According to HSE06 hybrid DFT, the O self-interstitial next to the O self-interstitial in alpha-Al₂O₃ (R3̄c) (charge -1, spin 1/2, about C1 symmetry, nucleus: Al with 7 O at 1.89 to 2.17 Å, 1.91 Å from the atom with the most spin) (remark: this charge is never the stable one; the isotropic part lacks core polarization) has an isotropic component of the aluminum-27 hyperfine interaction of -40.5 MHz and a ²⁷Al anisotropic hyperfine constant b (A∥ = a + 2b) of 0.90 MHz. At the r²SCAN on HSE06 geometries level, interstitial H in wurtzite AlN (P63mc) (charge 0, spin 1/2, about C3v symmetry, nucleus: Al with 4 N at 1.88 to 1.90 Å, 3.69 Å from the atom with the most spin, mean of 3 alike) (remark: this charge is never the stable one; the isotropic part lacks core polarization) shows an isotropic component of the aluminum-27 hyperfine interaction of 5.78 MHz and a ²⁷Al anisotropic hyperfine constant b (A∥ = a + 2b) of 0.62 MHz.